Q: What does rev-vdW-DF2 give for TiZrSnS6 (R-3) (R-3 order with 0% unlike pairs)?
A: The formation energy is -1.17 eV/atom.

Q: What does DFT-PBEsol give for Sc3RhNi2Ge3 (Amm2)?
A: The formation energy is -0.90 eV/atom.